Within CCSD(T)//ωB97X-D3(BJ), the dissociation of an isolated CF₃CH₂OH molecule into CF₂CH₂OH and F⁻ upon capture of a free electron (parent molecule: 2,2,2-trifluoroethanol) (remark: not checked against measurements) is found to have a thermochemical onset at 0 K of 2.10 eV.